Simulation summary

| crystal | case | theory | remark | result |
|---|---|---|---|---|
| clean NiSi(010) surface (indexed in Pnma with b as the shortest axis) | C atom (bonded to H and 2 C, and to Si of the surface) of intact adsorbed pyridine, θ = 0.89 nm⁻² | r²SCAN ΔSCF on r²SCAN+rVV10 geometries | its lab check passed, but had no case like this; the thin slab distorts; the surface is metastable, as it has a lower form | binding energy of the C 1s photoemission line (zero at the Fermi level, calibrated using one measured line) 284.80 eV |
| am-SiO2 with a surface concentration of 4.1 Si-CH3 moieties per nm² | C atom (in a molecule with no bond to the surface; bonded to H, 2 C and Hf; one of 5 alike) of intact adsorbed HfCp(NMe2)3, θ = 0.69 nm⁻² | PBEsol ΔSCF on r²SCAN+rVV10 geometries | its lab check passed, but had no case like this; one small patch, and a learned potential made the glass | C 1s XPS binding energy referred to the vacuum level of the surface before adsorption and calibrated to a single measured peak 289.18 eV |
| Si(100)-2×1 surface saturated with H–Si–Si–OH dimers, all oriented the same way within a row | C atom (in C9H24HfN3; bonded to 3 H and C; one of 3 alike) of the adsorbed product of the step O-H* + Hf(NEtMe)4 → O-Hf(NEtMe)3* + HNEtMe, θ = 0.85 nm⁻² | PBEsol ΔSCF on r²SCAN+rVV10 geometries | its lab check passed, but had no case like this; the product may have lower forms | C 1s XPS binding energy referred to the vacuum level of the surface before adsorption and calibrated to a single measured peak 289.33 eV |
| amorphous HfO2 with 6.7 OH groups/nm² | C atom (bonded to 2 H and 2 C; one of 2 alike) of intact adsorbed BuOH, θ = 0.84 nm⁻² | PBEsol ΔSCF on r²SCAN+rVV10 geometries | its lab check passed, but had no case like this; one small patch, and a learned potential made the glass | C 1s XPS binding energy referred to the vacuum level of the surface before adsorption and calibrated to a single measured peak 289.58 eV |
| bare Ge(100), with buckled dimers (p(2×2)) | C atom (in CH3; bonded to 3 H, and to Ge of the surface) of reacted AlMe3 (split into C2H6Al (on Ge) and CH3 (on Ge)), coverage 0.78 per nm² | r²SCAN ΔSCF on r²SCAN+rVV10 geometries | its lab check passed, but had no case like this; other products may be lower | C 1s XPS binding energy referred to the vacuum level of the surface before adsorption and calibrated to a single measured peak 288.57 eV |
| bare Pd(111) surface | C atom (in C2H6N; bonded to 3 H and N; one of 2 alike) of the adsorbed product of the step SiMe3(NMe2) → SiMe3* + NMe2*, θ = 0.95 nm⁻² | r²SCAN ΔSCF on r²SCAN+rVV10 geometries | its lab check passed, but had no case like this; the product may have lower forms | binding energy of the C 1s photoemission line (zero at the Fermi level, calibrated using one measured line) 284.87 eV |
| clean CoSi2(111) with the surface stacking sequence Si/Co/Si | C atom (in C2H5Zn; bonded to 3 H and C) of reacted ZnEt2 (split into C2H5Zn (on Co and Si) and C2H5 (on Si)), θ = 0.91 nm⁻² | PBEsol ΔSCF on r²SCAN+rVV10 geometries | its lab check passed, but had no case like this; other products may be lower | binding energy of the C 1s photoemission line (zero at the Fermi level, calibrated using one measured line) 283.82 eV |
| gaseous isopropoxodimethylaluminium (AlMe2(OiPr)) | C atom (bonded to H, O and 2 C), gas phase, single molecule | RPBE ΔSCF on r²SCAN+rVV10 geometries | its lab check passed, but lacked some of these elements | C 1s photoelectron peak position on a vacuum-referenced binding-energy scale calibrated with one experimental line 291.79 eV; C 1s core-level shift with respect to C bound to 4 H atoms in gaseous CH4 0.95 eV |
| bare Ir(111) | C atom (bonded to 3 H and C; one of 2 alike) of intact adsorbed iPrOH, coverage 0.98 per nm² | RPBE ΔSCF on r²SCAN+rVV10 geometries | - | binding energy of the C 1s photoemission line (zero at the Fermi level, calibrated using one measured line) 284.42 eV |
| Mo(110) with one threefold-site O atom per two top-layer Mo atoms (2×1 periodicity) | C atom (in C2H6Al; bonded to 3 H and Al; one of 2 alike) of reacted AlMe3 (split into C2H6Al (on O) and CH3 (on Mo)), θ = 0.89 nm⁻² | RPBE ΔSCF on r²SCAN+rVV10 geometries | its lab check passed, but had no case like this; other products may be lower | binding energy of the C 1s photoemission line (zero at the Fermi level, calibrated using one measured line) 283.36 eV |
| bare Cu(100) surface | C atom (bonded to 3 H and C) of intact adsorbed EtOH, θ = 0.99 nm⁻² | PBEsol ΔSCF on r²SCAN+rVV10 geometries | the hole is probably overscreened in this small cell | binding energy of the C 1s photoemission line (zero at the Fermi level, calibrated using one measured line) 284.92 eV |
| bare a-InGaZnO4 | C atom (in C4H10Ga; bonded to 3 H and C; one of 2 alike) of reacted GaEt3 (split into C4H10Ga (on O) and C2H5 (on Ga)), θ = 0.86 nm⁻² | r²SCAN ΔSCF on r²SCAN+rVV10 geometries | its lab check passed, but had no case like this; one small patch, and a learned potential made the glass; other products may be lower | C 1s XPS binding energy referred to the vacuum level of the surface before adsorption and calibrated to a single measured peak 289.87 eV |
| 0.25 ML O(hcp)/Ru(0001)-(2×2) | C atom (bonded to H and 2 C) of intact adsorbed Pt(MeCp)Me3, θ = 0.99 nm⁻² | RPBE ΔSCF on r²SCAN+rVV10 geometries | its lab check passed, but had no case like this; partly dissociated, with a bond stretched by over 18% | binding energy of the C 1s photoemission line (zero at the Fermi level, calibrated using one measured line) 283.32 eV |
| bare RuAl(110) | C atom (in C2H5Zn; bonded to 3 H and C) of reacted ZnEt2 (split into C2H5Zn (on Ru) and C2H5 (on Ru)), coverage 1.00 per nm² | PBEsol ΔSCF on r²SCAN+rVV10 geometries | its lab check passed, but had no case like this; other products may be lower; a charge-transfer final state, so the main line may lie higher | binding energy of the C 1s photoemission line (zero at the Fermi level, calibrated using one measured line) 284.40 eV |
| gaseous 1,3-cyclohexadiene (chd) | C atom (bonded to 2 H and 2 C; one of 2 alike), gas phase, single molecule | PBEsol ΔSCF on r²SCAN+rVV10 geometries | - | C 1s photoelectron peak position on a vacuum-referenced binding-energy scale calibrated with one experimental line 290.76 eV; C 1s core-level shift with respect to C bound to 4 H atoms in gaseous CH4 -0.08 eV |
| amorphous Al2O3 with 7.2 OH groups/nm² | C atom (bonded to H and 2 C; one of 5 alike) of intact adsorbed benzaldehyde, θ = 0.90 nm⁻² | r²SCAN ΔSCF on r²SCAN+rVV10 geometries | its lab check passed, but had no case like this; one small patch, and a learned potential made the glass; the surface is metastable, as it has a lower form; less sure, as electrons probably drifted into a level that the hole pulls down | C 1s XPS binding energy referred to the vacuum level of the surface before adsorption and calibrated to a single measured peak 290.69 eV |
| bare Rh(111) surface | C atom (in CH3Cl2Si; bonded to 3 H and Si) of reacted SiMeCl3 (split into CH3Cl2Si (on Rh) and Cl (on Rh)), θ = 1.01 nm⁻² | RPBE ΔSCF on r²SCAN+rVV10 geometries | its lab check passed, but had no case like this; other products may be lower | binding energy of the C 1s photoemission line (zero at the Fermi level, calibrated using one measured line) 284.08 eV |
| bare W(110) | C atom (in C8H10O2Ru; bonded to O and Ru, and to 3 W of the surface; C-O 1.38 Å, C-Ru 2.10 Å, C-surface W 2.05 to 2.33 Å) of reacted tricarbonyl(2,3-dimethylbutadiene)ruthenium (split into C8H10O2Ru (on W) and CO (on W)), coverage 0.88 per nm² | r²SCAN ΔSCF on r²SCAN+rVV10 geometries | its lab check passed, but had no case like this; other products may be lower | binding energy of the C 1s photoemission line (zero at the Fermi level, calibrated using one measured line) 284.37 eV |
| Si0.5Ge0.5(100)-(2×1), with one H on each dimer atom | C atom (in C3H7O2; bonded to 3 H and C) of reacted EtCOOH (turned into C3H7O2 (with H from the slab, on Si)), coverage 0.82 per nm² | PBEsol ΔSCF on r²SCAN+rVV10 geometries | one random arrangement of the alloy; other products may be lower | C 1s XPS binding energy referred to the vacuum level of the surface before adsorption and calibrated to a single measured peak 289.77 eV |
| bare (110) face of NiAl | C atom (bonded to 3 H and C) of intact adsorbed EtSH, θ = 1.08 nm⁻² | r²SCAN ΔSCF on r²SCAN+rVV10 geometries | its lab check passed, but had no case like this; the hole is probably overscreened in this small cell; a charge-transfer final state, so the main line may lie higher | binding energy of the C 1s photoemission line (zero at the Fermi level, calibrated using one measured line) 285.92 eV |
| gaseous trifluoroacetylacetone (enol) (Htfac) | C atom (bonded to O and 2 C; C-O 1.24 Å, C-C 1.41 to 1.54 Å), gas phase, single molecule | HSE06 ΔSCF on r²SCAN+rVV10 geometries | - | C 1s photoelectron peak position on a vacuum-referenced binding-energy scale calibrated with one experimental line 293.89 eV; C 1s core-level shift with respect to C bound to 4 H atoms in gaseous CH4 3.05 eV |
| β-Si3N4(0001) termination carrying 6.0 NH2 + 6.0 NH per nm² | C atom (in C5H7O2, which has no bond to the surface; bonded to H and 2 C) of reacted acetylacetone (enol) (split into C5H7O2 (with no bond to the surface) and H (on N)), θ = 0.67 nm⁻² | PBEsol ΔSCF on r²SCAN+rVV10 geometries | its lab check passed, but had no case like this; other products may be lower | C 1s XPS binding energy referred to the vacuum level of the surface before adsorption and calibrated to a single measured peak 287.77 eV |
| clean C54 TiSi2(001) surface | C atom (bonded to 3 H and Pt, and to Ti of the surface) of intact adsorbed Pt(MeCp)Me3, θ = 0.64 nm⁻² | r²SCAN ΔSCF on r²SCAN+rVV10 geometries | its lab check passed, but had no case like this; the thin slab distorts; the surface is metastable, as it has a lower form; partly dissociated, with a bond stretched by over 18%; at best metastable, as a reacted form is lower | binding energy of the C 1s photoemission line (zero at the Fermi level, calibrated using one measured line) 284.38 eV |
| gaseous acetone | C atom (bonded to O and 2 C), isolated molecule | HSE06 ΔSCF on r²SCAN+rVV10 geometries | - | C 1s photoelectron peak position on a vacuum-referenced binding-energy scale calibrated with one experimental line 293.83 eV; C 1s core-level shift with respect to C bound to 4 H atoms in gaseous CH4 2.99 eV |
| bare (100) face of TiN | C atom (in C3H8N; bonded to 3 H and C) of the adsorbed product of the step Hf(NEtMe)4 → Hf(NEtMe)3* + NEtMe*, θ = 0.86 nm⁻² | r²SCAN ΔSCF on r²SCAN+rVV10 geometries | its lab check passed, but had no case like this; the product may have lower forms; the hole is probably overscreened in this small cell | binding energy of the C 1s photoemission line (zero at the Fermi level, calibrated using one measured line) 285.87 eV |
| bare AlN(10-10) | C atom (in C4H13N2Si; bonded to 3 H and N; one of 4 alike) of reacted SiH(NMe2)3 (split into C4H13N2Si (on Al and N) and C2H6N (on Al)), coverage 1.08 per nm² | HSE06 ΔSCF on r²SCAN+rVV10 geometries | its lab check passed, but had no case like this; other products may be lower | C 1s XPS binding energy referred to the vacuum level of the surface before adsorption and calibrated to a single measured peak 290.90 eV |